First-principles data

amorphous InGaZnO4 of low density (5.24 g/cm³), O atom (bonded to 1 In, 1 Ga and 2 Zn; 2.24 Å from the defect) at an O vacancy (charge 0; the missing O was bonded to 2 Ga and 1 Zn; nearest metals Ga at 1.7 Å, Ga at 1.8 Å, Zn at 1.9 Å, Zn at 2.9 Å and Zn at 3.6 Å)
functional: r²SCAN
remark: not checked against measurements; a learned potential made the glass; with the core hole its sign may differ
initial-state contribution to the O 1s binding energy shift from the average over O atoms in the defect-free film: 0.29 eV
initial-state oxygen 1s core-electron binding energy minus that of the same atom without the defect: 0.17 eV